Calculated properties

## IrCo5 [P-62m], (10-10) surface, 15.1 Å film
PET-OMat-S (machine-learned potential) results
surface formation energy: 2.49 J/m^2

## trigonal In₅GaP₃Sb₃ [P3m1], Bi_Sb center (site 1 of 3), 1 out of 9
DFT-HSE06 results
calculated width of the largest electronic gap close to EF: 0.209 eV
calculated energy of the lowest unoccupied state relative to the highest occupied state: 0.209 eV